Task: estimate the HSE06+D3 result for a sheet of ordered InSe0.5S0.5 in P63mc (thickness 1 layer).
Answer: calculated bandgap 2.50 eV

Task: estimate the TASK result for a neutral Mo vacancy in a sheet of HfMo2O8 (hafnium molybdate) (33 atoms per supercell) (remark: doubtful).
Answer: ionization energy 8.20 eV